DFT results

formula  symmetry  theory  result
PbSn2I6  R-3m  r2SCAN+rVV10  Sn–I nearest-neighbor distance 3.19 Å; Pb–I nearest-neighbor distance 3.23 Å
monoclinic Sc6C3Se2  No. 12  r2SCAN  number of electrons in occupied 3d states per Sc atom 1.8; mean energy of the filled scandium 3d states measured from the Fermi level -2.84 eV; number of electrons in occupied 2p states per C atom 3.5; mean energy of the filled carbon 2p states measured from the Fermi level -2.37 eV; number of electrons in occupied 4p states per Se atom 4.8; mean energy of the filled selenium 4p states measured from the Fermi level -4.38 eV
tetragonal Ca5PtGe2  No. 140  r2SCAN  avg. Bader vol. (Ca) 16.4 Å^3; avg. Bader vol. (Pt) 54.3 Å^3; avg. Bader vol. (Ge) 37.7 Å^3
orthorhombic Ca6Zn5Al  No. 65  r2SCAN  electronic DOS at the Fermi energy 0.60 per eV per atom
monoclinic SrCa3IrO6  No. 5  r2SCAN shifted to the HSE06 gap  refractive index n along [010] at λ = 589 nm 1.51; n (λ = 589 nm, E nearly ⊥ ab) 1.59; refractive index at 589 nm in a direction 3° from the a axis 2.32
tetragonal Ho2Ti3Si4  No. 92  r2SCAN  smallest silicon–silicon separation d_min 2.49 Å; Ti–Si nearest-neighbor distance 2.55 Å; Ho–Si nearest-neighbor distance 2.82 Å
tetragonal BaIn3Al  No. 107  r2SCAN  resistivity–mean free path product along the worst axis 60.8 ×10⁻¹⁶ Ω m²
orthorhombic Cr2MnGa  No. 44  r2SCAN  plasma frequency ω_p 2.91 eV; root-mean-square Fermi velocity 3.08 ×10⁵ m/s; ρ·λ 18.7 ×10⁻¹⁶ Ω m²; plasma frequency along the direction where it is lowest 1.47 eV; Drude plasma energy (maximum over directions) 4.31 eV; resistivity × MFP along the best axis 8.96 ×10⁻¹⁶ Ω m²
monoclinic Y4Mo2Si3C3  No. 15  r2SCAN  V_zz at the Mo nucleus 3.65 ×10²¹ V/m²; η_Q(Mo) 0.88; magnitude of C_Q(Mo) 1.94 MHz; highest zero-field quadrupole resonance frequency of the Mo nuclei 0.523 MHz
C23H28NO3P  P1  r2SCAN+rVV10  stiffness coefficient c44 11.7 GPa; stiffness coefficient c55 4.2 GPa; stiffness coefficient c66 4.5 GPa; stiffness coefficient c14 -0.7 GPa; stiffness coefficient c15 0.3 GPa; stiffness coefficient c16 -1.1 GPa
MgMn3Ru3P4  P-6m2  r2SCAN  magnitude of C_Q(Mn) 30.2 MHz; highest zero-field quadrupole resonance frequency of the Mn nuclei 8.35 MHz; V_zz at the Ru nucleus -7.09 ×10²¹ V/m²; η_Q(Ru) 0.96; magnitude of C_Q(Ru) 78.9 MHz; highest zero-field quadrupole resonance frequency of the Ru nuclei 21.0 MHz
monoclinic ZrTa2Se6  No. 12  r2SCAN+rVV10  plasma frequency ω_p 3.62 eV; root-mean-square Fermi velocity 5.03 ×10⁵ m/s; ρ·λ 19.5 ×10⁻¹⁶ Ω m²; plasma frequency along the direction where it is lowest 1.27 eV; Drude plasma energy (maximum over directions) 4.56 eV; resistivity × MFP along the best axis 12.4 ×10⁻¹⁶ Ω m²
La3AuGa2  P4/mmm  r2SCAN  stiffness coefficient c11 82.2 GPa; stiffness coefficient c12 39.2 GPa; stiffness coefficient c13 55.5 GPa; stiffness coefficient c33 63.0 GPa; stiffness coefficient c44 23.4 GPa; stiffness coefficient c66 36.6 GPa
triclinic C10H18Cu2N4O10  No. 2  r2SCAN+rVV10  stiffness coefficient c11 49.6 GPa; stiffness coefficient c12 15.6 GPa; stiffness coefficient c13 27.1 GPa; stiffness coefficient c22 43.1 GPa; stiffness coefficient c23 18.0 GPa; stiffness coefficient c33 39.4 GPa
monoclinic Ge3SbTe6  No. 11  r2SCAN+rVV10  N_4s(E_F) of Ge in states/(eV·Ge atom) 0.12; N_4p(E_F) of Ge in states/(eV·Ge atom) 0.069; N_5s(E_F) of Sb in states/(eV·Sb atom) 0.011; N_5p(E_F) of Sb in states/(eV·Sb atom) 0.081; N_5s(E_F) of Te in states/(eV·Te atom) 0.009; N_5p(E_F) of Te in states/(eV·Te atom) 0.27
rhombohedral Cs4NaPa3Se8  No. 166  r2SCAN+rVV10  avg. Bader vol. (Cs) 37.8 Å^3; avg. Bader vol. (Na) 9.7 Å^3; avg. Bader vol. (Pa) 22.5 Å^3; avg. Bader vol. (Se) 38.2 Å^3
orthorhombic SrZnOSe  No. 36  r2SCAN  theoretical bandgap 2.63 eV
LaFeNiAs2  I-4m2  r2SCAN  max. atomic-sphere spin moment m_s 2.63 Bohr magnetons
orthorhombic Sc6In5Ga  No. 65  r2SCAN  Sc–In nearest-neighbor distance 3.05 Å; Sc–Ga nearest-neighbor distance 3.06 Å
trigonal Ba3AlSb2O9  No. 164  r2SCAN  VLT (10 nm film) 84 %; hyperbolic bandwidth 0.85 eV; average interband ε₂ between 800 and 2500 nm 0.03
orthorhombic Mg2SnO4  No. 55  r2SCAN  average Bader charge of Mg 1.75 e; average Bader charge of Sn 2.55 e; average Bader charge of O -1.51 e
monoclinic K2Bi8Se13  No. 12  r2SCAN+rVV10  energy above hull (E_hull) 0.0 meV atom⁻¹; cohesive energy of the solid 3.11 eV per atom; crystal density 6.71 g/cm³; formation energy with SOC -0.519 eV per atom
double perovskite Ca3WO6  -  r2SCAN shifted to the HSE06 gap  static refractive index n(0) 2.02; high-frequency dielectric constant 4.07; RI at 589 nm 2.07; birefringence in the long-wavelength limit 0.029; Δn(589 nm) 0.032; Abbe no. 27
monoclinic Na2BiScO4  No. 10  r2SCAN  theoretical bandgap 2.58 eV